DFT results

Within DFT-HSE06, an O vacancy near the interface of orthorhombic Hf0.5Zr0.5O2(100) on amorphous Al2O3 (2.1 Å into the orthorhombic Hf0.5Zr0.5O2 from interface 1, at a site bonded to 2 Hf + 1 Zr) (remark: one site in one model; this method missed its lab check) is found to have a vertical trap level above EV of orthorhombic Hf0.5Zr0.5O2 for charge +1 to 0 of 5.43 eV, an E_relax after vertical transition (+1 → 0) of 0.99 eV, a vertical trap level above EV of orthorhombic Hf0.5Zr0.5O2 for charge 0 to +1 of 3.35 eV, an E_relax after vertical transition (0 → +1) of 1.09 eV and a mass-weighted structural difference between the equilibrium geometries in charge states +1 and 0 of 3.4 amu^½ Å.